First-principles data

Crystal; Space group; System; Method; Remark; Result; measured
WMn3O8; C2/m; -; r2SCAN meta-GGA; -; "DOS within ~0.4 eV of E_F 0.195 states/eV per atom; spin polarization around the Fermi energy 37.52 %; max. atomic spin moment m_s 3.500 μ_B"; -
pyrite-type nickel disulphide; -; -; AM05; -; DOS within ~0.4 eV of E_F 0.743 states/eV per atom; -
Au; I4/mmm; -; r2SCAN meta-GGA; -; "DOS within ~0.4 eV of E_F 0.285 states/eV per atom; Hill shear modulus 20.22 GPa; VRH-averaged elastic modulus E 58.13 GPa; elastic constant C11 177.9 GPa; elastic constant C12 133.3 GPa; elastic constant C13 149.1 GPa"; "Au (cubic): shear modulus 27.6 GPa (298 K, isotropic average); Au (fcc, Fm-3m): Young's modulus 78 GPa"
YSc₅N₆; P3̄m1, trigonal; -; DFT-LDA; -; DOS within ~0.4 eV of E_F 0.045 states/eV per atom; -
simple cubic elemental tin; -; -; PW91; -; DOS within ~0.4 eV of E_F 0.586 states/eV per atom; -
B₁₃Ge₂; R3̄m, rhombohedral; -; RPBE; -; DOS within ~0.4 eV of E_F 0.136 states/eV per atom; -
TaHf₇Si₈; Pmmm, orthorhombic; -; DFT (PBE); -; DOS within ~0.4 eV of E_F 0.502 states/eV per atom; -
manganese disulphide; Fd3̄m, cubic; -; r2SCAN meta-GGA; doubtful: the average over energy may be far from the value at the Fermi level itself, and can even change the other way; DOS within ~0.4 eV of E_F 0.168 states/eV per atom; -
Ga4B2N3P3; P3m1; -; DFT (PBEsol); -; DOS within ~0.4 eV of E_F 0.153 states/eV per atom; -
Ta2Nb2V2C5N; Pm; -1% biaxial strain in the (001) plane; DFT (PBEsol); -; "DOS within ~0.4 eV of E_F 0.480 states/eV per atom; energy relative to the unstrained structure 2.563 meV atom⁻¹; mean in-plane stress σ_∥ (positive = tensile) -3.530 GPa"; -
AuCuGa₄; Pmn2₁, orthorhombic; fixed AuAgGa₄ cell; PBE+D4; doubtful: the average over energy may be far from the value at the Fermi level itself, and can even change the other way; DOS within ~0.4 eV of E_F 0.344 states/eV per atom; -
Ta₂NbTiN₄; P3m1, trigonal; under biaxial strain of +1% in the (0001) plane, other dimensions fixed; DFT (PBEsol); -; "DOS within ~0.4 eV of E_F 0.317 states/eV per atom; energy relative to the unstrained structure 5.261 meV atom⁻¹; mean in-plane stress σ_∥ (positive = tensile) 8.002 GPa"; -
La₅In₃; P6₃/mcm, hexagonal; -; DFT (PBE); doubtful: it relaxed to a cell whose proportions differ from the given one's by over 8%; DOS within ~0.4 eV of E_F 1.532 states/eV per atom; -
MnZn3; P4/mmm; -; DFT-LDA; -; "DOS within ~0.4 eV of E_F 0.472 states/eV per atom; max. atomic spin moment m_s 2.577 μ_B"; MnZn3 (α): ordered moment 2.5 μB (for Mn, neutron diffraction)
Ta₂MoN₃; P3, trigonal; -; r2SCAN meta-GGA; -; DOS within ~0.4 eV of E_F 0.396 states/eV per atom; -
TiSn₃Te₈; R3̄m, rhombohedral; -; r2SCAN meta-GGA; -; DOS within ~0.4 eV of E_F 0.648 states/eV per atom; -
cobalt(II) chromite; Fd3̄m, cubic; -; DFT (PBEsol); doubtful: a missing or small moment may come from starting with too little spin, or none; DOS within ~0.4 eV of E_F 1.108 states/eV per atom; -
C14 Laves phase YRe₂; -; -; DFT (PBE); -; DOS within ~0.4 eV of E_F 0.757 states/eV per atom; -
W2Nb2STe7; Cm; -; rev-vdW-DF2; doubtful; DOS within ~0.4 eV of E_F 0.524 states/eV per atom; -
ZrSi₅C₃Ge₃; P3m1, trigonal; -; revTPSS; -; DOS within ~0.4 eV of E_F 0.252 states/eV per atom; -
HfVN₂; P4/mmm, tetragonal; antiferromagnetic order between adjacent (100) planes; DFT (PBEsol); -; "DOS within ~0.4 eV of E_F 0.564 states/eV per atom; max. atomic spin moment m_s 1.344 μ_B; energy relative to the solution obtained from ferromagnetic initial spins -32.76 meV per V atom"; -
WHfO4; P2/c; -; DFT (PBE); doubtful: the average over energy may be far from the value at the Fermi level itself, and can even change the other way; DOS within ~0.4 eV of E_F 0.228 states/eV per atom; -
Co₃Ni₅Si₃Ge; Pm, monoclinic; [001], [100] shear strain component = +3.38%; DFT-LDA; -; "DOS within ~0.4 eV of E_F 0.602 states/eV per atom; energy relative to the unstrained structure 2.619 meV atom⁻¹; tangential stress 2.420 GPa"; -
Ta₃WS₇Se; P3m1, trigonal; -; DFT (PBE); doubtful; DOS within ~0.4 eV of E_F 0.473 states/eV per atom; -
SbB7N8; P-6m2; -; DFT (PBE); -; DOS within ~0.4 eV of E_F 0.104 states/eV per atom; -
MnFe₂Pt₄Pd₅; Pmmm, orthorhombic; -; DFT-LDA; -; "DOS within ~0.4 eV of E_F 0.971 states/eV per atom; spin polarization around the Fermi energy -22.21 %; max. atomic spin moment m_s 3.565 μ_B"; -
TiSSe; P3m1, trigonal; -; r2SCAN+rVV10; -; DOS within ~0.4 eV of E_F 0.262 states/eV per atom; -
PbSi₂; Cm, monoclinic; fixed SnSi₂ cell; RPBE; -; DOS within ~0.4 eV of E_F 0.178 states/eV per atom; -
Hf₂ZrNbO₈; Pmm2, orthorhombic; -; DFT (PBEsol); doubtful; DOS within ~0.4 eV of E_F 0.252 states/eV per atom; -
MnFePtNi9; P4mm; +1.2% shear strain between [110] and [001]; DFT (PBE); -; "DOS within ~0.4 eV of E_F 1.133 states/eV per atom; spin polarization around the Fermi energy -41.41 %; max. atomic spin moment m_s 3.371 μ_B; energy relative to the unstrained structure 0.649 meV atom⁻¹; tangential stress 1.497 GPa"; -
HfSnSe₄; Imma, orthorhombic; -; DFT (PBE); -; DOS within ~0.4 eV of E_F 0.253 states/eV per atom; -
MoSnO₄; Pmn2₁, orthorhombic; -; DFT (PBEsol); -; "DOS within ~0.4 eV of E_F 0.226 states/eV per atom; spin polarization around the Fermi energy 53.70 %; max. atomic spin moment m_s 1.715 μ_B"; -